The reaction SiHCl2* → SiHCl* + Cl* (decomposition of an adsorbed fragment; the group's Cl moves to a surface Ge atom that is bonded to its site, and its Si atom bonds to a surface Ge atom that is bonded to its site) at neighbouring atoms of two dimers in one row (Ge-SiHCl2 and Ge-H) on clean Ge(001)-(2×1) apart from the reaction site (2.56 nm² cell) was studied in transition-state theory on RPBE//r2SCAN+rVV10 (remark: r2SCAN+rVV10 missed its lab check on barriers; a state with two lone dangling bonds may have a lower, spin-polarized form; the reference surface relaxed to a lower form), where its log10 k (k in s⁻¹) at 300 °C equals 4.9, its log10 k (k in s⁻¹) at 400 °C equals 6.0 and its log10 k (k in s⁻¹) at 500 °C equals 6.9. Within transition-state theory on rev-vdW-DF2//r2SCAN+rVV10, the reaction O-SbCl2* + Sb(SiMe3)3 → O-SbCl(Sb(SiMe3)2)* + SiMe3Cl (ligand swap with a co-reactant; following O-H* + SbCl3 → O-SbCl2* + HCl; the grafted Sb is bonded to one O of the surface) on α-cristobalite SiO2(101) with single silanols (one OH per surface Si) at 4.9 per nm² (1.63 nm² cell) (remark: not checked against measurements) is found to have a lg(k/s⁻¹), adsorbed state → TS, at 100 °C of 1.5, a lg(k/s⁻¹), adsorbed state → TS, at 200 °C of 3.8, a lg(k/s⁻¹), adsorbed state → TS, at 300 °C of 5.4 and a lg(k/s⁻¹), adsorbed state → TS, at 400 °C of 6.4. Within transition-state theory on ωB97M-V//r2SCAN+rVV10, the reaction SiH3* → SiH2* + H* (decomposition of an adsorbed fragment; the group's H moves to a surface Ga atom that is two bonds from its site, and its Si atom bonds to a surface As atom that is three or more bonds from its site) at two bonded surface atoms (Ga-SiH3 and As-H) on otherwise clean GaAs(110) (1.35 nm² cell) (remark: r2SCAN+rVV10 missed its lab check on barriers) is found to have a log10 k (k in s⁻¹) at 400 °C of 2.2, a log10 k (k in s⁻¹) at 550 °C of 4.0 and a log10 k (k in s⁻¹) at 700 °C of 5.2. Within transition-state theory on HSE06-D3(BJ)//r2SCAN+rVV10 with a CCSD(T) cluster correction, the etch step (*N)2(*NH)Si(OCH3) + HF(g) + H2O(g) → (*N)2SiF(OCH3)···*NH2 + H2O(g) (HF adding across the Si-N back bond (to *NH), with H2O as the proton's relay) on NH2/NH-terminated β-Si3N4(0001) (6.0 NH2/nm², 6.0 NH/nm²) (1.50 nm² cell) (remark: r2SCAN+rVV10 missed its lab check on barriers; the products lie above the transition state) is found to have a log₁₀[k(25 °C)/s⁻¹] for reaction from the adsorbed complex of -12.0, a log₁₀[k(250 °C)/s⁻¹] for reaction from the adsorbed complex of -1.5 and a log₁₀[k(600 °C)/s⁻¹] for reaction from the adsorbed complex of 4.1.